Computed values

[CHGNet 0.3.0 (machine-learned potential)] NbMoGe2Si2 [F222, No. 22], -1.5% [100] uniaxial strain: energy relative to the unstrained cell = 0.837 meV/atom, uniaxial stress, positive in tension = -0.930 GPa
[LDA] ordered CdS0.6Se0.4 [R3m, No. 160], ε_biax = +3% in the (0001) plane: energy relative to the unstrained cell = 13.86 meV/atom, mean in-plane stress, positive in tension = 2.841 GPa
[PET-MAD-S 1.6 (machine-learned potential)] Al3As2Sb [P3m1, No. 156], [11-20], [1-100] shear strain component = +1.5%: energy relative to the unstrained cell = 0.572 meV/atom, shear stress = 0.517 GPa
[MEAM (force field)] MnFe2Ni9 [Cmmm], -1.5% biaxial strain in the (001) plane: energy relative to the unstrained cell = 4.113 meV/atom, mean in-plane stress, positive in tension = -3.980 GPa
[MACE-MPA-0 (machine-learned potential)] GdCo4B4 [P4_2/nmc, No. 137], uniaxially strained by +2.4% along [110], zero transverse strain: energy relative to the unstrained cell = 6.841 meV/atom, uniaxial stress, positive in tension = 9.249 GPa
[MACE-MPA-0 (machine-learned potential)] PtSn4-type IrSn4, (001) biaxial strain, ε∥ = +1.5%, ε⊥ = 0: energy relative to the unstrained cell = 4.847 meV/atom, mean in-plane stress, positive in tension = 2.096 GPa
[MACE-MPA-0+D3(BJ) (machine-learned potential)] ordered W0.75Mo0.25S1.5Se0.5 [P3m1, No. 156], uniaxially strained by +3% along [11-20], zero transverse strain: energy relative to the unstrained cell = 11.77 meV/atom, uniaxial stress, positive in tension = 6.512 GPa
[EAM (force field)] Fe2CoNi [Pmmm], +2% biaxial strain in the (001) plane: energy relative to the unstrained cell = 7.658 meV/atom, mean in-plane stress, positive in tension = 5.246 GPa
[PBE+D3(BJ)] ordered In0.75Ga0.25Te0.5S0.5 [P3m1, No. 156], ε_biax = +1.5% in the (0001) plane: energy relative to the unstrained cell = 2.914 meV/atom, mean in-plane stress, positive in tension = 1.067 GPa
[PW91] BaPI [Cc], +1.6% biaxial strain in the (010) plane: energy relative to the unstrained cell = 2.556 meV/atom, mean in-plane stress, positive in tension = 0.685 GPa
[PBE+D3(BJ)] anhydrous lithium hydroxide [P4/nmm, No. 129], uniaxially strained by -2.4% along [110], zero transverse strain: energy relative to the unstrained cell = 1.803 meV/atom, uniaxial stress, positive in tension = -2.175 GPa
[PBEsol] Cu2InGaTe4 [I-4], +3% uniaxial strain along [001]: energy relative to the unstrained cell = 3.224 meV/atom, uniaxial stress, positive in tension = 1.300 GPa